First-principles data

H-terminated Si0.5Ge0.5(100)-(2×1) (one H per dimer atom), B atom (bonded to 4 H, and to Si of the surface) of intact adsorbed BH3, θ = 0.82 nm⁻² by r²SCAN+rVV10 (remark: one random arrangement of the alloy) => min. B-H bond distance 1.20 angstrom, longest B–H bond 1.31 angstrom, bond length between adsorbate B and surface Si 2.23 angstrom, height relative to the topmost heavy atom of the surface before adsorption 1.6 angstrom